Calculations on a neutral Bi-on-Se antisite in a sheet of Bi2Te2Se (35-atom cell) with revPBE (remark: doubtful) yield a net spin magnetization integrated over the cell of 0.470 μ_B and a largest local spin magnetic moment μ$_{spin}$ of 0.136 μ_B.
Calculations on the (10-10) Mg$_2$Cu$_3$Si surface in P6$_3$/mmc (12.9 Å film) with GGA-PBEsol yield an E$_{vac}$ − E$_F$ of 4.04 eV.
With Stillinger-Weber (force field), we obtain for Cd3HgSeTe3 in R3m a cell volume per atom of 32.3 Å^3/atom.
Calculations on the (001) surface of Ti in Fm-3m (18.3 Å film) with GGA-PBEsol yield an E$_{vac}$ − E$_F$ of 4.16 eV. In the lab, Ti (hcp, P63/mmc) shows a work function of 4.33 eV.
With r²SCAN, we obtain for the (001) ZrTa$_2$C$_3$ surface in Immm (9.6 Å film) (remark: doubtful: it includes the strain energy of another functional's geometry) a surface energy per unit area of 3.90 J m⁻².
Calculations on the (110) ordered Sn$_{0.5}$Ge$_{0.5}$Se surface in Cmc2$_1$ (12.5 Å film) with DFT-LDA yield a theoretical direct band gap of 0.822 eV.
With PBE+D3(BJ), we obtain for the (001) sulfur surface in Cmmm (15.5 Å film) an E$_{vac}$ − E$_F$ of 5.41 eV. As measured, S (Fddd) has a work function of 5.4 eV.
With r2SCAN+rVV10, we obtain for Ta$_2$NbCN$_2$ in Amm2 (remark: doubtful: it includes the strain energy of another functional's geometry) an E$_f$ of -1.10 eV per atom.
With GGA-PBE, we obtain for a neutral interstitial hydrogen atom in In$_5$GaN$_6$ in P3m1 (36-atom cell, from the pure elements) a formation energy of 0.29 eV.
Calculations on CoNiGeSi in P2$_1$/m with GGA-PBEsol yield a lattice parameter a of 5.192 Å, a length of lattice vector b of 3.240 Å, a unit-cell parameter c of 5.851 Å, a crystallographic density D$_x$ of 7.367 g/cm³, a mean NN distance of 2.280 Å and a lattice angle β of the conventional cell of 90.41 °.
With r²SCAN, we obtain for TiNiSi$_2$ in Pmn2$_1$ a density of states N(E) averaged over approximately E$_F$ ± 0.2 eV of 0.327 states/eV per atom.
Calculations on a neutral interstitial lithium atom in ordered MoS$_{1.5}$Te$_{0.5}$ in P3m1 (36-atom cell, from the pure elements) with PET-OMat-S (machine-learned potential) (remark: doubtful: it includes the strain energy of another functional's geometry) yield a formation energy of -0.70 eV.
With GGA-PBE, we obtain for the (100) CrB-type yttrium monosilicide surface (4.3 Å film) a density of states N(E) averaged over approximately E$_F$ ± 0.2 eV of 0.658 states/eV per atom.
Calculations on P substituting for S (site 2 of 5) in a sheet of Hf2Zr3S10 (1 in 20) with r²SCAN (remark: doubtful) yield a net spin magnetization integrated over the cell of 0.333 μ_B and a largest local spin magnetic moment μ$_{spin}$ of 0.069 μ_B.
With GGA-PBEsol, we obtain for the (010) ordered Ge$_{0.5}$Si$_{0.5}$O$_2$ surface in Cmmm (6.1 Å film) an electron affinity (EA) of 5.50 eV.
Calculations on the (11-20) surface of Si3GeSn2 in P3m1 (8.3 Å film, hydrogen-capped) with GGA-PBEsol yield an electron affinity (EA) of 3.45 eV.